Stillinger-Weber (force field) predicts that trigonal ordered Cd0.5Zn0.5S0.5Se0.5 (P3m1) has a volume of 23.6 Å³ per atom. MACE-MPA-0 (machine-learned potential) gives tetragonal Mg2Co3Ni3C2 (P-4m2) a volume of 10.9 Å³ per atom. MACE-MPA-0 (machine-learned potential) predicts that Cs2PdI6 (I4/mmm) (-1% biaxial strain in the (001) plane) has a volume of 44.1 Å³ per atom. PBEsol gives orthorhombic Ba2CaZr3O9 (Cmmm) a volume of 14.3 Å³ per atom. LDA gives rhombohedral ordered In0.5Ga0.5As0.5Sb0.5 (R3m) a volume of 27.8 Å³ per atom. PET-MAD-S 1.6 (machine-learned potential) gives tetragonal AuZn2 (I4/mmm) (under uniaxial strain of +0.75% in the [110] direction) a volume of 15.3 Å³ per atom. PBE predicts that Sn3SiO8 (C2/m) has a volume of 11.3 Å³ per atom. r2SCAN gives tetragonal SrCu2Sb2 (P4/nmm) (biaxial ε_∥ = +0.5%, (001) plane) a volume of 22.6 Å³ per atom. SevenNet-l3i5 (machine-learned potential) gives cubic KLaZr2O6 (Fm-3m) a volume of 14.7 Å³ per atom. MACE-MPA-0+D3(BJ) (machine-learned potential) predicts that monoclinic ordered InP0.375As0.625 (P2) has a volume of 27.6 Å³ per atom. LDA gives tetragonal Pb2OS (P-4m2) a volume of 21.5 Å³ per atom. PBEsol gives trigonal MoSi2C3 (P3m1) a volume of 11.2 Å³ per atom.